Simulation summary

LDA run on HfCoNiSi2 in I-4m2, (100) slab, d_slab = 7.5 Å (remark: doubtful: it includes the strain energy of another functional's geometry) finished: surface energy γ = 2.64 J/m2
PBEsol run on TiNbO4 in I-4m2, (100) surface, 3.9 Å film finished: surface energy γ = 0.62 J/m2
PBE run on InGaBAs3 in P3m1, (11-20) slab, d_slab = 3.9 Å finished: surface energy γ = 0.20 J/m2
PBE run on D0c Pt3Al, (101) slab, d_slab = 8.9 Å (remark: doubtful: it includes the strain energy of another functional's geometry) finished: surface energy γ = 1.70 J/m2
optB86b-vdW run on RuMnO4 in Cmmm, (010) slab, d_slab = 6.4 Å (remark: doubtful: it includes the strain energy of another functional's geometry) finished: surface energy γ = 1.16 J/m2
PBEsol run on LaGa2 in Imma, (001) surface, 4.2 Å film finished: surface energy γ = 1.23 J/m2
PBEsol run on pyrite-type platinum diphosphide, (001) slab, d_slab = 11.4 Å finished: surface energy γ = 1.69 J/m2
MACE-MPA-0 (machine-learned potential) run on NiPdSi2 in P21, (100) surface, 4.5 Å film finished: surface energy γ = 0.88 J/m2
PBEsol run on B2NP in R3m, (11-20) slab, d_slab = 8.7 Å (remark: doubtful: it includes the strain energy of another functional's geometry) finished: surface energy γ = 0.65 J/m2
PBE run on Ba2ScTaS6 in R-3, (11-20) surface, 10.6 Å film finished: surface energy γ = 0.44 J/m2
PBEsol run on CoFe in R-3m, (10-10) slab, d_slab = 3.6 Å finished: surface energy γ = 2.73 J/m2
r2SCAN run on ScZnAlO4 in R3m, (11-20) slab, d_slab = 8.0 Å finished: surface energy γ = 1.34 J/m2
PET-OMAD-S (machine-learned potential) run on cubic silver(I) oxide in Pn-3m, (111) slab, d_slab = 10.9 Å finished: surface energy γ = 0.56 J/m2
LDA run on Al5PAs4 in I-4, (100) surface, 8.9 Å film (remark: doubtful: it includes the strain energy of another functional's geometry) finished: surface energy γ = 1.51 J/m2
PBEsol run on theta-Al2Cu in I4/mcm, (101) surface, 9.5 Å film (remark: doubtful: it includes the strain energy of another functional's geometry) finished: surface energy γ = 1.34 J/m2
MACE-MPA-0 (machine-learned potential) run on TiNiSi4 in P4/mmm, (101) slab, d_slab = 6.3 Å finished: surface energy γ = 1.24 J/m2
PBE run on RuTe2 in Pa-3, (001) surface, 12.9 Å film finished: surface energy γ = 0.81 J/m2
PBE run on boron phosphide (BP) in R-3m, (11-20) slab, d_slab = 9.7 Å finished: surface energy γ = 1.92 J/m2
PBEsol run on SnSb2S2Te2 in R-3m, (10-11) slab, d_slab = 10.6 Å finished: surface energy γ = 0.27 J/m2
LDA run on B20 nickel monosilicide in P2_13, (001) slab, d_slab = 6.7 Å (remark: doubtful: it includes the strain energy of another functional's geometry) finished: surface energy γ = 1.40 J/m2
PET-OMat-S (machine-learned potential) run on KSb in P21/c, (010) surface, 17.7 Å film finished: surface energy γ = 0.24 J/m2
PBE run on GaAl2P3 in P3m1, (11-20) slab, d_slab = 7.7 Å finished: surface energy γ = 0.83 J/m2
r2SCAN run on rh-indium(III) oxide, (0001) slab, d_slab = 7.4 Å finished: surface energy γ = 1.29 J/m2
PBE run on NbNO in I4_1md, (110) slab, d_slab = 5.6 Å finished: surface energy γ = 1.10 J/m2
PBEsol run on lithium cobalt phosphate (LiCoPO4) in I-4, (100) slab, d_slab = 7.1 Å (remark: doubtful) finished: surface energy γ = 0.68 J/m2
LDA run on Li2ScBiS4 in C2/m, (010) slab, d_slab = 9.4 Å (remark: doubtful: it includes the strain energy of another functional's geometry) finished: surface energy γ = 0.94 J/m2
r2SCAN+rVV10 run on HfTiGe2 in Amm2, (010) slab, d_slab = 3.8 Å (remark: doubtful: it includes the strain energy of another functional's geometry) finished: surface energy γ = 1.92 J/m2
r2SCAN run on WIrO4 in Cmmm, (100) surface, 13.2 Å film (remark: doubtful: it includes the strain energy of another functional's geometry) finished: surface energy γ = 1.92 J/m2
PBEsol run on MoAlSi in P3_212, (0001) slab, d_slab = 4.4 Å finished: surface energy γ = 2.11 J/m2
PBE run on CoCu2 in I4/mmm, (001) surface, 11.2 Å film finished: surface energy γ = 1.51 J/m2
PBE run on CuPt-ordered GaAlAs2, (11-20) slab, d_slab = 8.0 Å (remark: doubtful: it includes the strain energy of another functional's geometry) finished: surface energy γ = 0.66 J/m2
PET-OMat-S (machine-learned potential) run on TaAl in Cmmm, (010) slab, d_slab = 14.8 Å finished: surface energy γ = 1.87 J/m2